When Rb2SiSeS2 [C2/m] is calculated with r2SCAN+rVV10, the normalized first moment of the occupied S 3p projected density of states about the VBM is -2.15 eV. We ran r²SCAN on monoclinic PaMn2Li3Se6 [C2/m] and found that its normalized first moment of the occupied Se 4p projected density of states about the VBM is -2.51 eV. We ran r²SCAN on monoclinic URh2Rb2S6 [C2/m] and found that its normalized first moment of the occupied U 5f projected density of states about the VBM is -0.67 eV, its sulfur 3p occupation number per atom is 4.5 and its normalized first moment of the occupied S 3p projected density of states about the VBM is -3.50 eV. We ran r2SCAN+rVV10 on monoclinic GaInZnTe2Se2 [C2] and found that its normalized first moment of the occupied Ga 4s projected density of states about the VBM is -7.14 eV, its gallium 4p occupation number per atom is 1.8, its tellurium 5s occupation number per atom is 1.7, its normalized first moment of the occupied Te 5s projected density of states about the VBM is -10.78 eV, its tellurium 5p occupation number per atom is 4.4 and its normalized first moment of the occupied Te 5p projected density of states about the VBM is -2.22 eV.